Relaxed structures from a DFT study of one impact of a neutral 5 eV O atom on bare Cu(111); incident along the normal, on a line that passes 0.71 Å from Cu at the top and 1.90 Å from Cu at the top

They can include metastable forms, forms that only their symmetry keeps from distorting, and reference structures, such as a clean host or a free molecule. Many lattices were held, and may come from another functional. Learned potentials proposed many of the starting structures, and made any amorphous part.

A slab after an impact (155 Cu and 1 O atoms), relaxed in r2SCAN with the first 31 atoms held:
156
Lattice="13.0813 5.035 0 -10.9011 8.8113 0 0 0 22.2" pbc="T T F"
Cu 0.727 1.259 2
Cu -1.453 2.518 2
Cu 2.907 2.518 2
Cu -3.634 3.776 2
Cu 0.727 3.776 2
Cu 5.087 3.776 2
Cu 9.448 3.776 2
Cu -5.814 5.035 2
Cu -1.454 5.035 2
Cu 2.907 5.035 2
Cu 7.267 5.035 2
Cu 11.628 5.035 2
Cu -3.634 6.294 2
Cu 0.727 6.294 2
Cu 5.087 6.294 2
Cu 9.448 6.294 2
Cu -5.814 7.552 2
Cu -1.454 7.552 2
Cu 2.907 7.552 2
Cu 7.267 7.553 2
Cu -7.994 8.811 2
Cu -3.634 8.811 2
Cu 0.727 8.811 2
Cu 5.087 8.811 2
Cu -5.814 10.07 2
Cu -1.453 10.07 2
Cu 2.907 10.07 2
Cu -3.634 11.329 2
Cu 0.727 11.329 2
Cu 5.087 11.329 2
Cu 2.907 12.587 2
Cu -0.732 1.261 4.079
Cu -2.914 2.517 4.078
Cu 1.451 2.516 4.078
Cu 5.821 2.516 4.092
Cu -0.725 3.787 4.078
Cu 3.637 3.774 4.081
Cu 7.991 3.779 4.079
Cu -2.907 5.031 4.077
Cu 1.46 5.035 4.079
Cu 5.81 5.028 4.082
Cu 10.176 5.034 4.079
Cu -5.077 6.305 4.089
Cu -0.736 6.298 4.078
Cu 3.634 6.298 4.077
Cu 7.993 6.297 4.078
Cu -7.262 7.55 4.082
Cu 1.447 7.545 4.08
Cu -2.91 7.56 4.092
Cu 5.821 7.552 4.079
Cu -9.442 8.813 4.078
Cu -5.09 8.814 4.101
Cu -0.726 8.817 4.087
Cu 3.628 8.814 4.078
Cu 7.987 8.822 4.081
Cu -7.264 10.073 4.079
Cu -2.911 10.061 4.098
Cu 1.45 10.064 4.082
Cu 5.815 10.074 4.081
Cu -0.739 11.326 4.08
Cu 3.631 11.331 4.08
Cu 1.451 12.58 4.077
Cu 2.18 6.295 6.15
Cu 2.178 1.262 6.154
Cu -0.003 2.521 6.152
Cu 4.357 2.509 6.164
Cu -2.19 3.784 6.154
Cu 2.179 3.786 6.154
Cu 6.544 3.763 6.165
Cu -4.355 5.044 6.16
Cu -0.003 5.034 6.154
Cu 4.369 5.032 6.154
Cu 8.709 5.032 6.153
Cu 13.079 5.034 6.151
Cu -6.542 6.304 6.165
Cu -2.177 6.302 6.159
Cu 6.537 6.301 6.151
Cu 10.895 6.298 6.152
Cu 4.357 7.549 6.151
Cu -8.722 7.551 6.155
Cu -4.359 7.555 6.195
Cu -0.007 7.555 6.157
Cu 8.721 7.551 6.152
Cu -6.538 8.816 6.169
Cu -2.195 8.815 6.186
Cu 2.176 8.816 6.156
Cu 6.545 8.821 6.156
Cu -4.361 10.07 6.2
Cu -0.014 10.068 6.165
Cu 4.361 10.068 6.152
Cu -2.18 11.332 6.166
Cu 2.173 11.328 6.153
Cu -0.008 12.59 6.154
Cu 0.724 1.268 8.233
Cu -1.46 2.515 8.231
Cu 2.908 2.522 8.23
Cu -3.642 3.774 8.229
Cu 0.715 3.784 8.23
Cu 5.085 3.779 8.232
Cu 9.446 3.788 8.231
Cu -5.812 5.037 8.233
Cu -1.462 5.03 8.232
Cu 2.901 5.032 8.228
Cu 7.266 5.038 8.227
Cu 11.619 5.031 8.232
Cu 0.727 6.302 8.223
Cu 5.081 6.295 8.227
Cu 9.435 6.302 8.229
Cu 7.256 7.549 8.229
Cu 2.908 7.552 8.227
Cu -8.007 8.815 8.232
Cu 0.71 8.813 8.231
Cu 5.082 8.817 8.228
Cu 2.899 10.062 8.227
Cu 0.727 11.332 8.228
Cu 5.086 11.33 8.229
Cu 2.906 12.585 8.229
Cu -3.635 6.306 8.269
Cu -1.468 7.543 8.26
Cu -5.816 7.581 8.287
Cu -3.629 8.819 8.311
Cu -5.808 10.052 8.292
Cu -1.478 10.087 8.282
Cu -3.634 11.323 8.289
Cu -0.744 1.258 10.313
Cu -2.923 2.514 10.31
Cu 1.444 2.513 10.306
Cu 5.773 2.56 10.311
Cu -0.731 3.759 10.309
Cu 3.606 3.785 10.306
Cu 7.987 3.806 10.307
Cu -2.9 5.016 10.3
Cu 1.447 5.034 10.307
Cu 5.799 5.04 10.304
Cu 10.175 5.044 10.312
Cu -5.118 6.262 10.305
Cu -0.716 6.274 10.3
Cu 3.626 6.303 10.306
Cu 7.986 6.298 10.31
Cu 1.452 7.543 10.303
Cu 5.812 7.549 10.308
Cu -7.303 7.554 10.309
Cu -9.485 8.806 10.309
Cu -0.696 8.819 10.297
Cu 3.627 8.81 10.307
Cu 7.984 8.81 10.307
Cu -7.307 10.067 10.303
Cu 1.458 10.068 10.306
Cu 5.797 10.059 10.305
Cu 3.626 11.327 10.307
Cu -0.724 11.355 10.307
Cu 1.444 12.576 10.31
Cu -2.876 7.514 10.422
Cu -5.156 8.813 10.478
Cu -2.888 10.136 10.477
O -3.626 8.801 11.598
